At the PBEsol level, NbCrC in P4/nmm, no. 129 shows a formation enthalpy of -0.42 eV atom⁻¹.